At the PBEsol on r²SCAN geometries level, dissolved Rh in Ta (Im-3m) (remark: the same calculation in r2SCAN missed its lab check on differences between solutes) shows a Q_vac (equilibrium, from the most stable site) of 4.71 eV.